ZnSiN₂ (space group R3̄m, rhombohedral), +1.6% uniaxial strain parallel to [0001] / PBEsol / a-axis length: 2.815 angstrom / c: 15.14 angstrom / theoretical density: 5.827 g/cm^3 / ⟨dNN⟩: 1.992 angstrom / minimum distance from Si to its nearest neighbors: 1.917 angstrom / longest Si bond length in the first coordination shell: 1.917 angstrom
MgIn₂GeO₆ (space group R3, rhombohedral) / TASK / calculated min. direct gap: 3.762 eV
CdHg₃S₂Te₂ (space group R3m, rhombohedral) / PET-MAD-S 1.6 (machine-learned potential) / ΔEf: -0.27 eV/atom
ZnSnSe (space group P3m1, trigonal) / LDA / ΔEf: -0.17 eV/atom